First-principles data

* half-Heusler LiZnP, biaxially strained by -3% in the (111) plane: SevenNet-l3i5 (machine-learned potential) strain energy per atom 14.04 meV atom⁻¹, half-trace of the in-plane stress tensor (compression negative) -4.976 GPa
* ZrMnCoGe in F-43m, lattice fixed to that of TiMnCoGe: DFT (r2SCAN) mean NN distance 2.498 angstrom, mean distance between the zirconium site and the 8 closest atoms 2.498 angstrom
* LiBa4CuC2O10 in I-42m, under uniaxial strain of +0.75% in the [100] direction: hybrid DFT (HSE06) calculated smallest direct gap 3.452 eV, strain energy per atom 0.302 meV atom⁻¹, uniaxial stress σ (positive in tension) 0.906 GPa
* TaWMo2S8 in P3m1: HSE06+D3(BJ) calculated band gap 0.00 eV
* BaSe in P63/mmc: MS-PBEl ΔH_f -2.11 eV atom⁻¹; vs lab value: BaSe (cubic, Fm-3m): formation enthalpy -364 kJ/mol
* In3GaAlP5 in Cm: DFT (LDA) ΔH_f -0.33 eV atom⁻¹
* CsRbN3I in P4212: hybrid DFT (HSE06) ΔE_mix vs. P4/mbm Rb2N3I and P4/mbm Cs2N3I 5.176 meV atom⁻¹
* Zr2Te in P-3m1: SCAN average DOS within approximately ±0.2 eV of the Fermi level 0.429 states/eV per atom, average Fermi velocity 2.228 10⁵ m/s